DFT results

| compound | space group | case | functional | mean atomic volume [Å³/atom] |
|---|---|---|---|---|
| AlRu3 | Immm, #71 | - | PET-MAD-S 1.6 (machine-learned potential) | 13.5 |
| Sc2BGe2 | I4/mmm | - | PBE | 19.1 |
| Ba3Ti2O7 | Fmm2 | - | PBEsol | 14.0 |
| W3MoS2Se6 | P3m1 | -3% uniaxial strain along [1-100] | GFN1-xTB (tight binding) | 18.1 |